crystal, symmetry, case, theory, remark, result
BaMn2VO8As, #146, -, r²SCAN+U, -, K0 68 GPa
Sn2TeSe, #26, "temperature: 900, bands: hse06, carriers: electrons, doping: 19", "AMSET without the carriers' screening of phonons (r²SCAN's bands fitted to HSE06's, with spin-orbit coupling)", -, "fraction of electron scattering due to polar phonons in the pure crystal at 900 K 78 %; intrinsic electron–polar-phonon scattering rate at 900 K 134.7 per ps; S (AMSET, ne = 10¹⁹ cm⁻³, T = 900 K) -430 μV/K"
InRh4Sc3, #229, -, r2SCAN, -, average volume per atom 16.4 Å³ per atom
Pd2I3Br, #81, temperature: 300, r2SCAN, -, "lattice thermal conductivity along the most conductive direction at 300 K (BTE, r2SCAN) 1.13 W/m·K; isotopically pure average lattice thermal conductivity at 300 K (r2SCAN, BTE) 0.70 W/m·K; 4-phonon to total scattering rate ratio for heat-carrying modes (phonon BTE, r2SCAN, 300 K) 18.6 %; thermal-conductivity-weighted median phonon mean free path at 300 K from r2SCAN BTE calculations 8.6 nm; lattice thermal conductivity along the a axis at 300 K from the Boltzmann transport equation with r2SCAN 0.46 W/m·K; κph(300 K) parallel to b from the Peierls–Boltzmann equation at the r²SCAN level 0.46 W/m·K"
BaIn2Te2, R-3m, (01-15) surface, r²SCAN+rVV10, -, ionization potential (IP) 3.51 eV
Bi8SiF6, #15, "gap: HSE06, wavelength: 193, thickness: 500", "an independent-particle absorption spectrum (r²SCAN, shifted to HSE06's gap)", -, calculated blueshift of the optical absorption onset from the electronic band gap 0.24 eV; n(193 nm) 0.73; birefringence at 193 nm 0.178
CdHg4Sr, #174, -, r2SCAN, -, K0 34 GPa
K7GeO8P, #4, compare: mixture, LDA against the same mixture relaxed again, -, E(compound) − E(competing-phase mixture) in DFT-LDA 25 meV per atom
Nd2SbO, #129, (001)-oriented surface, r2SCAN, -, workfunction 2.16 eV
Nb3HfO6, #148, temperature: 300, "Boltzmann equation in PET-MAD, on a structure that the potential relaxed and DFT didn't", -, "direction-averaged lattice thermal conductivity at 300 K from the phonon BTE with a machine-learning interatomic potential 8.68 W/m·K; MLIP-BTE lattice thermal conductivity κL in the best-conducting direction at 300 K 10.17 W/m·K; lattice contribution to the thermal conductivity at 300 K, minimized over direction (Boltzmann equation, ML interatomic potential) 7.94 W/m·K; κL anisotropy (max/min) at 300 K from the phonon BTE with an ML potential 1.28; orientation-averaged phonon thermal conductivity at 300 K excluding phonon-isotope scattering (BTE with MLIP force constants) 8.69 W/m·K; mean relative phonon linewidth at 300 K (BTE, machine-learning potential) 1.35 %"
Sn3MgSb3As, #221, -, r2SCAN, -, volumetric mass density 6.31 g cm⁻³; formation energy with respect to competing phases 176 meV per atom; E_coh 2.76 eV atom⁻¹; density of states at the Fermi energy 0.53 per eV per atom
Hf3CN, #148, (01-12)-oriented surface, r2SCAN, -, specific surface energy 2.14 J/m²
LaCuO3, Pnma, -, r²SCAN+U, -, calculated Eg 0.23 eV
Be8BaAs2P4, #71, "temperature: 300, mass of: Ba, mass: 87.6", "Boltzmann equation in r²SCAN+rVV10, with Ba's mass set to 87.6", without scattering by electrons, "b-direction κph at 300 K from the Peierls–Boltzmann equation at the r²SCAN level, with one element assigned a different atomic mass 13.76 W/m·K; c-axis lattice thermal conductivity at 300 K from the Boltzmann transport equation in r2SCAN with the atomic mass of one element altered 3.59 W/m·K"
ZnMoTi3, #107, -, r2SCAN, -, volumetric mass density 6.35 g cm⁻³; formation energy with respect to competing phases 36 meV per atom; E_coh 4.37 eV atom⁻¹; density of states at the Fermi energy 1.28 per eV per atom
brannerite-type V2ZnO6, -, "gap: HSE06, wavelength: 193, period: 100, width: 30, height: 150", "Meep, on r²SCAN with the gap of HSE06", -, polarization extinction ratio (PER) of the wire grid at 193 nm 35.6 dB; WGP transmittance at 193 nm 28 %
ZrTi4N4, I4/m, -, r2SCAN, -, K0 242 GPa
CdIn3AsSe4, R3m, carriers: electrons, HSE06, -, "minimum vertical separation between the two lowest conduction bands near the CBM (HSE06, up to 5 eV) 1.51 eV"
Rb3P6N11, #213, -, PBEsol, -, average volume per atom 14.6 Å³ per atom
MgAg2GeS4, #82, -, r2SCAN, -, modulus of rigidity 16 GPa; E-modulus 45 GPa
YTb4N3, #194, -, r2SCAN, -, average volume per atom 19.5 Å³ per atom
Sc2HfSe4, Cmmm, -, r2SCAN, -, net magnetic moment μ 0.00 μB per atom
HfMgN2, #166, "temperature: 300, carriers: holes, doping: 19", phonons at Γ and the response to a field (r²SCAN+rVV10), -, DC dielectric constant specified in the AMSET settings 41.2; effective phonon energy for polar optical scattering 78 meV
CdZnI4, I41cd, temperature: 300, r²SCAN+rVV10, -, "lattice thermal conductivity along the most conductive direction at 300 K (BTE, r2SCAN) 0.32 W/m·K; isotopically pure average lattice thermal conductivity at 300 K (r2SCAN, BTE) 0.29 W/m·K; 4-phonon to total scattering rate ratio for heat-carrying modes (phonon BTE, r2SCAN, 300 K) 13.5 %; thermal-conductivity-weighted median phonon mean free path at 300 K from r2SCAN BTE calculations 15.1 nm; lattice thermal conductivity along the a axis at 300 K from the Boltzmann transport equation with r2SCAN 0.28 W/m·K; κph(300 K) parallel to b from the Peierls–Boltzmann equation at the r²SCAN level 0.28 W/m·K"
Ga5N4, #156, -, r2SCAN, -, width of the photon-energy interval showing hyperbolic behaviour 0.57 eV; C* 1; L* 56; color coordinate a* 1; CIELAB b* 0.0; lowest principal plasma energy 1.05 eV
DyAgCs4Te4, #50, temperature: 300, "Boltzmann equation in PET-OMat, on a structure that the potential relaxed and DFT didn't", -, "off-diagonal share of the lattice thermal conductivity at 300 K in an MLIP-based BTE calculation 25.00 %; fractional four-phonon scattering rate Γ4/Γ_tot of heat-carrying phonons at 300 K from the Boltzmann transport equation (BTE) using an ML interatomic potential 15.0 %; Λ50 at 300 K (phonon BTE, MLIP) 11.6 nm; lattice contribution to the a-axis thermal conductivity at 300 K (MLFF + BTE) 0.30 W/m·K; MLIP-based phonon thermal conductivity in the b direction at 300 K from Boltzmann transport theory 0.22 W/m·K; lattice thermal conductivity along [001] at 300 K obtained by solving the BTE with MLIP force constants 0.50 W/m·K"
delafossite CuScO2, R-3m, -, HSE06, -, ΔEf -2.53 eV atom⁻¹
LaScGaN3, Cc, -, r2SCAN, -, ΔEf -1.31 eV atom⁻¹
Zn2MgAs2, #164, (20-21)-oriented surface, r²SCAN+rVV10, -, specific surface energy 0.71 J/m²
VMg3O4, #221, temperature: 300, Boltzmann equation in the hybrid HSE06, without scattering by spins, "average κL at 300 K (HSE06, BTE) 43.90 W/m·K; HSE06-BTE phonon thermal conductivity at 300 K, minimised over all directions 43.90 W/m·K; HSE06 Boltzmann-transport lattice thermal conductivity anisotropy (highest/lowest direction) at 300 K 1.00"
MgBeO2, I-42d, -, r2SCAN, -, volumetric mass density 3.00 g cm⁻³; formation energy with respect to competing phases 150 meV per atom; E_coh 5.62 eV atom⁻¹
Zn3Tl2S4, #72, (001)-oriented surface, r²SCAN+rVV10, -, specific surface energy 0.34 J/m²